C2TaW (space group P-3m1, trigonal)
functional: DFT-r2SCAN
density of states within about 0.4 eV of the Fermi level: 0.390 states/eV per atom

Ti3Fe6In2Ga (space group Immm)
functional: DFT-r2SCAN
remark: doubtful
density of states within about 0.4 eV of the Fermi level: 0.765 states/eV per atom
spin polarisation near the Fermi level: -33.79 %
shear modulus (Hill average): 31.64 GPa
Young's modulus (Hill average): 87.07 GPa
highest zone-centre vibration of the computed cell: 286.4 cm⁻¹
largest spin moment on one atom: 2.654 μB

AgAu4HgSc2Si4 (space group Imm2, orthorhombic)
functional: DFT-HSE06
density of states within about 0.4 eV of the Fermi level: 0.263 states/eV per atom
energy of mixing from HgScAu2Si2 and AgScAu2Si2 in the P-6m2 structure: 12.01 meV/atom

MnO6PdPt2 (space group Cmmm, orthorhombic)
functional: r²SCAN+rVV10
remark: not the ground state
density of states within about 0.4 eV of the Fermi level: 0.110 states/eV per atom
spin polarisation near the Fermi level: 11.66 %
largest spin moment on one atom: 4.374 μB
energy of mixing from MnPt3O6 and MnPd3O6 in the Cmmm structure: -31.24 meV/atom

Al2Bi5Ga3 (space group C2, monoclinic)
functional: DFT-PBEsol
density of states within about 0.4 eV of the Fermi level: 0.083 states/eV per atom
highest zone-centre vibration of the computed cell: 270.3 cm⁻¹

CoFe2 (space group C2/m, monoclinic)
functional: HSE12s
density of states within about 0.4 eV of the Fermi level: 0.279 states/eV per atom
spin polarisation near the Fermi level: -19.26 %
largest spin moment on one atom: 3.445 μB

Cu2HgGeTe2SSe (space group Cm)
functional: DFT-r2SCAN
density of states within about 0.4 eV of the Fermi level: 0.144 states/eV per atom
highest zone-centre vibration of the computed cell: 317.3 cm⁻¹
energy of mixing from Cu2HgGeS3Se and Cu2HgGeTe3Se in the Cm structure: 24.84 meV/atom

Hg7S2Se2Te3 (space group C2/m, monoclinic)
functional: MS1
density of states within about 0.4 eV of the Fermi level: 0.413 states/eV per atom

Mg2Pd3Sn (space group C2/m, monoclinic)
functional: DFT-PBEsol
density of states within about 0.4 eV of the Fermi level: 0.361 states/eV per atom

A15 IrNb3
functional: DFT-r2SCAN
density of states within about 0.4 eV of the Fermi level: 0.678 states/eV per atom
shear modulus (Hill average): 111.6 GPa
Young's modulus (Hill average): 289.1 GPa
elastic constant C11: 451.3 GPa
elastic constant C12: 127.7 GPa
elastic constant C44: 86.65 GPa

CN5V2Zr4 (space group P3m1, trigonal)
functional: DFT-HSE06
density of states within about 0.4 eV of the Fermi level: 0.328 states/eV per atom

Te (tellurium) (space group Fmmm, orthorhombic)
functional: rev-vdW-DF2
density of states within about 0.4 eV of the Fermi level: 0.698 states/eV per atom

BaLaZn4 (space group P6/mmm, hexagonal)
functional: DFT-HSE06
density of states within about 0.4 eV of the Fermi level: 0.675 states/eV per atom

Au8FeMnSc2 (space group I4/mmm, tetragonal)
functional: r²SCAN+rVV10
density of states within about 0.4 eV of the Fermi level: 0.389 states/eV per atom
spin polarisation near the Fermi level: -13.31 %
largest spin moment on one atom: 4.320 μB

GePbZr4 (space group Imma, orthorhombic)
functional: GAM
density of states within about 0.4 eV of the Fermi level: 0.793 states/eV per atom

Al8BaSr3 (space group P3m1, trigonal)
functional: rev-vdW-DF2
density of states within about 0.4 eV of the Fermi level: 0.494 states/eV per atom